First-principles data

1. ZrC (space group No. 225), bound F–vacancy pair, with the vacancy on the Zr site,: PBEsol on rescaled r2SCAN geometries (remark: not checked against measurements; the lone vacancy reconstructs, with host C displaced off the lattice sites) log10 of the vacancies per host atom needed to trap half of the F (100 °C) -57.0, log10 of the vacancies per host atom needed to trap half of the F (400 °C) -31.3, log10 of the vacancies per host atom needed to trap half of the F (800 °C) -19.4
2. MoN (space group Pnma), F trapped at a vacancy of Mo: DFT-r2SCAN (remark: not checked against measurements) log10 of the vacancies per host atom needed to trap half of the F (100 °C) -27.9, log10 of the vacancies per host atom needed to trap half of the F (400 °C) -15.7, log10 of the vacancies per host atom needed to trap half of the F (800 °C) -10.1
3. NbC (space group No. 225), bound F–vacancy pair, with the vacancy on the Nb site,: PBEsol on rescaled r2SCAN geometries (remark: not checked against measurements) log10 of the vacancies per host atom needed to trap half of the F (100 °C) -52.9, log10 of the vacancies per host atom needed to trap half of the F (400 °C) -29.5, log10 of the vacancies per host atom needed to trap half of the F (800 °C) -18.7
4. Pd (space group No. 225), vacancy-trapped fluorine: PBEsol on rescaled r2SCAN geometries (remark: not checked against measurements; run without spin, though r2SCAN would give the crystal moments) log10 of the vacancies per host atom needed to trap half of the F (100 °C) -39.4, log10 of the vacancies per host atom needed to trap half of the F (400 °C) -22.8, log10 of the vacancies per host atom needed to trap half of the F (800 °C) -15.1
5. NbN (space group No. 187), bound F–vacancy pair, with the vacancy on the N site,: DFT-r2SCAN (remark: not checked against measurements) log10 of the vacancies per host atom needed to trap half of the F (100 °C) -53.0, log10 of the vacancies per host atom needed to trap half of the F (400 °C) -29.7, log10 of the vacancies per host atom needed to trap half of the F (800 °C) -19.0